Calculated properties

Within r2SCAN on HSE06 geometries, the V_In–Ti_In complex in bixbyite indium sesquioxide (charge -1, spin 1/2, on the In site with 6 O at a mean 2.18 Å and the In site with 6 O at a mean 2.19 Å, about C1 symmetry, nucleus: In with 6 O at 2.13 to 2.23 Å, 4.7 Å from the atom with the most spin) (remark: this charge is never the stable one; the isotropic part lacks core polarization) is found to have an isotropic part of the ¹¹⁵In hyperfine interaction of -26.3 MHz and a b(¹¹⁵In) (A∥ = a + 2b) of 1.01 MHz.